Calculated properties

compound	symmetry	system	theory	depth of the donor charge transition level from the CBM [eV]	acceptor ionisation energy (E$_{A}$ − E$_{V}$) [eV]	energy separation between the deepest defect level and the nearest band edge [eV]
Al$_{2}$BGaO$_{6}$	Pnma	Au$_{\mathrm{i}}$	r²SCAN, against HSE06's band edges	1.69	4.63	1.69